Calculated properties

formula & case & method & remark & result \\
\hline
CH3NH on Ru(10-15) & - & optB88-vdW//rev-vdW-DF2 & the same calculation in rev-vdW-DF2 missed its lab check & formation energy relative to CH4(g), NH3(g) and H2(g) -0.45 eV \\
F_O in a-InGaZnO4 & O site, original bond lengths 1.83 Å (Ga), 1.93 Å (Zn), 1.96 Å (Zn), Fermi energy at the CBM, relative to ½F2 and ½O2 & HSE06 & a learned potential made the glass; not checked against measurements; one site in one model; the ion has left its site, so it's more like an interstitial near a neutral vacancy & energy required to form the defect in charge state -1 0.64 eV \\
CH2C adsorbed on Mo(110) & - & rev-vdW-DF2 & this method missed its lab check; some starts fell apart, so it may be short-lived & formation energy ΔE_f with respect to gaseous CH4 and H2 1.28 eV \\
SiFI2 adsorbed on Si-terminated PtSi(011) (axes b < a < c) & - & r2SCAN+rVV10//rev-vdW-DF2 & the same calculation in rev-vdW-DF2 missed its lab check & formation energy ΔE_f with respect to gaseous HF, SiH4, HI and H2 -4.05 eV \\
adsorbed hydrogen atom on a rhodium (111) surface already bearing 2.5 acetylacetonate groups per square nanometer & 1.57 nm² cell, acac: acetylacetonate & rev-vdW-DF2 & this method missed its lab check on clean surfaces & formation energy referenced to gas-phase H2 -0.32 eV \\
Ir(cod) adsorbed on Ir(211) & cod: 1,5-cyclooctadiene & rev-vdW-DF2 & this method missed its lab check & reaction energy of formation from solid iridium, gaseous CH4 and gaseous H2 5.30 eV \\
SiH2F on W(110) & - & r2SCAN+rVV10//rev-vdW-DF2 & the same calculation in rev-vdW-DF2 missed its lab check & formation energy relative to HF(g), SiH4(g) and H2(g) -3.87 eV \\